When interstitial Ir in wurtzite GaN in P63mc (charge 0, spin 1/2, about Cs symmetry, nucleus: Ga with 4 N at 1.88 to 1.96 Å, 3.63 Å from the atom with the most spin, mean of 2 alike) is calculated with DD-PBE0 on HSE06 geometries, the ⁶⁹Ga quadrupolar coupling constant C_Q is -10.2 MHz and the spin density integrated over the atom's Voronoi cell is 0.007 electrons.